1. PtNi3Ge2Si2 (space group Pm), +1.5% biaxial strain in the (001) plane: RPBE electronic DOS in a window of about ±0.2 eV centered on the Fermi energy 0.287 states/eV per atom